Computed values

Within a mean-field microkinetic model on r²SCAN+rVV10//rev-vdW-DF2 (worse than guessing on published processes), thermal ALD of CuAl on Al/Cu-terminated η2-CuAl(001) (axes b < c < a) from [Cu(Me-amd)]2, then AlI3, then H2 (doses: 10 Pa for 2 s then 100 Pa for 10 s then 100 Pa for 10 s, with 5 s purges, Me-amd: N,N'-dimethylacetamidinate) (remark: this model missed its lab check; growth from the precursor alone may be false; the precursor already loosens a ligand as it lands; the model has no sink for the precursor's carbon, so any that stays limits growth; self-limited growth, off the film's composition, with solid C favoured; growth that counts as self-limited may still rise with the dose) is found to have a net Al atom uptake per ALD cycle at 400 °C of 0.034 atoms/nm² and a net Cu atom uptake per ALD cycle at 400 °C of 4.0 atoms/nm².